r²SCAN+rVV10 run on clean (110) facet of W, MoCl5 adsorbed on a full inhibitor layer of trimethylamine (bound by NMe3 → C3H8N* + ½ H2; 3.4 per nm²), lateral cell area: 1.48 nm² finished: shortest chlorine–tungsten distance, from the molecule to the surface = 2.43 Å, shortest molybdenum–tungsten distance, from the molecule to the surface = 2.73 Å, Δz of the precursor's Mo from the undisturbed layer's top heavy atom, positive above it = -0.8 Å, net Bader charge of the adsorbed molecule = -2.03 e